{"compound": "ordered Cu₄Te₀.₅S₂.₅", "space_group": "F4̄3m", "method": "r2SCAN meta-GGA", "per-atom electron population of the occupied Cu(3d) states": 9.7, "Cu 3d-band center vs. E_F (occupied states) [eV]": -2.36, "per-atom electron population of the occupied Te(5s) states": 1.8, "Te 5s-band center vs. E_F (occupied states) [eV]": -11.30, "per-atom electron population of the occupied Te(5p) states": 4.7, "Te 5p-band center vs. E_F (occupied states) [eV]": -2.70}
{"compound": "ZrV3O9", "space_group": "Cc", "method": "r2SCAN+U", "effective electron mass at 2° to the c direction [m_0]": 1.1, "conduction-band effective mass 2° off the bc-plane normal [m_0]": 1.3, "m_e* along b [m_0]": 1.6}
{"compound": "K₂DyBiTe₄", "space_group": "P2/m", "method": "r2SCAN+rVV10", "per-atom electron population of the occupied Te(5s) states": 1.8, "mean energy of the filled tellurium 5s states measured from the valence band edge [eV]": -9.88, "per-atom electron population of the occupied Te(5p) states": 4.8, "mean energy of the filled tellurium 5p states measured from the valence band edge [eV]": -1.39}
{"compound": "Sr₂Ru₂Ga₂C", "space_group": "C2/m", "method": "r2SCAN meta-GGA", "remark": "metallic, and in good metals electrons carry most of the heat", "B/G": 1.49, "v_l [km/s]": 3.90, "transverse wave speed c_T [km/s]": 2.32, "mean sound speed [km/s]": 2.57, "Debye temp. [K]": 278, "theoretical minimum κ_L [W/m·K]": 0.63}
{"compound": "Cu2WO4", "space_group": "P-1", "method": "r2SCAN meta-GGA", "E(VB) − E(VB−1) [eV]": 0.06}
{"compound": "RhIrAl₂", "space_group": "P4/mmm", "method": "r2SCAN meta-GGA", "colour parameter L*": 72, "CIELAB a* (+ red, − green)": 1, "yellowness (b*)": 2, "CIE 1976 a,b chroma": 2}
{"compound": "Zr₅Te₄", "space_group": "I4/m", "method": "r2SCAN meta-GGA", "modulus of rigidity (G) [GPa]": 34.9, "tensile modulus [GPa]": 90.2, "Poisson ratio": 0.29, "density [g cm⁻³]": 7.01, "bulk modulus [GPa]": 72.4, "universal anisotropy index (5G_V/G_R + K_V/K_R − 6)": 0.57}
{"compound": "Ti₄C₂ON", "space_group": "P2/m", "method": "r2SCAN meta-GGA", "ΔE_f [eV per atom]": -1.73}
{"compound": "Ca₅Ni₁₇Ge₈", "space_group": "Amm2", "method": "r2SCAN meta-GGA", "per-atom electron population of the occupied Ni(3d) states": 8.9, "Ni 3d-band center vs. E_F (occupied states) [eV]": -1.97, "per-atom electron population of the occupied Ge(4s) states": 1.5, "Ge 4s-band center vs. E_F (occupied states) [eV]": -9.58, "per-atom electron population of the occupied Ge(4p) states": 3.4, "Ge 4p-band center vs. E_F (occupied states) [eV]": -3.85}
{"compound": "Ni₂H", "space_group": "P3̄m1", "method": "r2SCAN meta-GGA", "resistivity–mean free path product along the worst axis [×10⁻¹⁶ Ω m²]": 10.2}
{"compound": "SrAsS₃", "space_group": "P1", "method": "HSE06 hybrid DFT", "computed band-gap energy [eV]": 2.53}
{"compound": "Co₆CuGa₅", "space_group": "Immm", "method": "r2SCAN meta-GGA", "resistivity–mean free path product along the worst axis [×10⁻¹⁶ Ω m²]": 28.7}
{"compound": "ordered NaGaTe₀.₅Se₁.₅", "space_group": "C2", "method": "r2SCAN+rVV10", "E(VB) − E(VB−1) [eV]": 0.46}
{"compound": "LaPdBi", "space_group": "P6₃/mmc", "method": "r2SCAN+rVV10", "total DOS at the Fermi energy calculated with SOC [per eV per atom]": 0.15}
{"compound": "B₂CS", "space_group": "I4̄2d", "method": "r2SCAN meta-GGA", "B/G": 0.98, "v_l [km/s]": 13.0, "transverse wave speed c_T [km/s]": 8.52, "mean sound speed [km/s]": 9.33, "Debye temp. [K]": 1345, "theoretical minimum κ_L [W/m·K]": 3.9}
{"compound": "LaMgSi", "space_group": "C2/m", "method": "r2SCAN meta-GGA", "mean La Bader volume [Å³]": 25.8, "mean Mg Bader volume [Å³]": 13.3, "mean Si Bader volume [Å³]": 35.2}